Simulation summary

Formula  Functional  Remark  Thermodynamic threshold energy at 0 K [eV]
the gas-phase dissociative electron attachment e⁻ + ReO2F → ReO2 + F⁻  r2SCAN-D4//ωB97X-D3(BJ)  not checked against measurements  2.78
gas-phase dissociative ionization e⁻ + GeMe3(NCO) → GeMe2(NCO)⁺ + CH3 + 2 e⁻  ωB97M-V//ωB97X-D3(BJ)  not checked against measurements  10.21